Calculated properties

| Crystal | Symmetry | Case | Method | Compression modulus [GPa] |
|---|---|---|---|---|
| V₄Si₂CN | P3̄m1 | - | HSE | 237 |
| Sc₅Pb₄ intermetallic | C2/m | - | PET-MAD-S 1.6 (machine-learned potential) | 58 |
| LiHg2TlS4 | I-42m | - | SevenNet-0+D3(BJ) (machine-learned potential) | 47 |
| NbNiMo₄ intermetallic | Cmmm | fixed NbWMo₄ cell | HSE | 194 |